Computed values

At the hybrid DFT (HSE06) level, Sc2GeBr2 in R-3m shows a calculated direct band gap of 1.06 eV.
At the r2SCAN+U level, FeVO4-II shows a calculated direct band gap of 2.42 eV. In experiments on FeVO4 (P-1), the optical gap is 2.1 eV.
At the hybrid DFT (HSE06) level, Na5Sr2Sb3 in I4/mmm shows a calculated direct band gap of 1.40 eV.
According to hybrid DFT (HSE06), InAsO4 in P21/c has a calculated direct band gap of 2.57 eV.
According to r2SCAN+rVV10, YGaSe2 in R-3m has a calculated direct band gap of 1.63 eV.
According to hybrid DFT (HSE06), CsTmS2 in P63/mmc (remark: 4f levels left out) has a calculated direct band gap of 3.76 eV.
According to DFT (PBEsol), Ag2ZrCl6 in P-31m has a calculated direct band gap of 2.26 eV.
According to hybrid DFT (HSE06), Na2SnSe2 in Pnma has a calculated direct band gap of 2.19 eV.